r2SCAN run on Ga6Al2P5Sb3 (space group R3m) finished: lattice parameter along the a axis = 4.042 Å, c-axis lattice parameter = 79.59 Å
r2SCAN run on tetragonal ZrNbSn (space group I4/mmm, tetragonal) finished: lattice parameter along the a axis = 4.045 Å, c-axis lattice parameter = 15.57 Å, theoretical density = 7.895 g/cm^3, average distance from each atom to its closest neighbor = 2.898 Å, shortest interatomic distance = 2.860 Å
r2SCAN run on SrAu3Ge (space group C2/m) finished: lattice parameter along the a axis = 8.876 Å, lattice constant b = 8.876 Å, c-axis lattice parameter = 5.607 Å
r2SCAN run on triclinic Si₅CGe₄ (space group P1, triclinic), Ge-site P (site 4 of 4), site fraction 1/12 (remark: doubtful: the cells may differ in a second way, such as a distortion that only some of them made, so their differences needn't come from the stated change) finished: lattice parameter along the a axis = 3.821 Å, lattice constant b = 5.250 Å, c-axis lattice parameter = 9.942 Å, ⟨dNN⟩ at the dopant site = 1.782 Å, atomic volume change ΔΩ/Ω0 = 0.047 %
HSE06 run on Cs3KS2 (space group P-4m2) finished: lattice parameter along the a axis = 5.665 Å, c-axis lattice parameter = 8.007 Å
PBEsol run on rhombohedral ScMoO₂ (space group R3̄m, rhombohedral) finished: lattice parameter along the a axis = 3.022 Å, c-axis lattice parameter = 18.78 Å, theoretical density = 5.797 g/cm^3, average distance from each atom to its closest neighbor = 2.037 Å, shortest interatomic distance = 2.029 Å
r2SCAN run on monoclinic Mg₃Ni₈Sn (space group Cm, monoclinic) finished: lattice parameter along the a axis = 8.289 Å, lattice constant b = 4.786 Å, c-axis lattice parameter = 8.313 Å
r2SCAN run on D019 WIr₃ (space group P6₃/mmc, hexagonal), W-site Al, site fraction 1/6 finished: lattice parameter along the a axis = 5.507 Å, c-axis lattice parameter = 4.402 Å, average bond length at the dopant site (12 nearest neighbors) = 2.747 Å, atomic volume change ΔΩ/Ω0 = -0.495 %
r2SCAN run on cubic LuF₃ (space group Pm3̄m, cubic), Lu-site Ca, site fraction 1/8 finished: lattice parameter along the a axis = 4.256 Å, average bond length at the dopant site (6 nearest neighbors) = 2.224 Å, atomic volume change ΔΩ/Ω0 = -0.659 %
PBEsol run on orthorhombic HfTi₄Mo₃Si₈ (space group Pmm2, orthorhombic), Si-site Ge (site 2 of 4), site fraction 1/16 finished: lattice parameter along the a axis = 3.105 Å, lattice constant b = 8.018 Å, c-axis lattice parameter = 9.526 Å, average bond length at the dopant site (12 nearest neighbors) = 2.816 Å, atomic volume change ΔΩ/Ω0 = 0.458 %
r2SCAN run on tetragonal FeCo₂Ga₄ (space group I4/mmm, tetragonal) (remark: doubtful) finished: lattice parameter along the a axis = 5.676 Å, c-axis lattice parameter = 5.768 Å
r2SCAN run on monoclinic Zr₃Pt₄Si₄ (space group C2/m, monoclinic), Si-site Bi (next to 6 Pt and 3 Zr), site fraction 1/12 finished: lattice parameter along the a axis = 7.953 Å, lattice constant b = 13.26 Å, c-axis lattice parameter = 4.075 Å, average bond length at the dopant site (9 nearest neighbors) = 2.856 Å, atomic volume change ΔΩ/Ω0 = 3.281 %